Q: What does HSE06 give for Li2Y2SiS6 [Cc]?
A: The average distance from the Y site to its 4 nearest neighbors is 2.690 Å.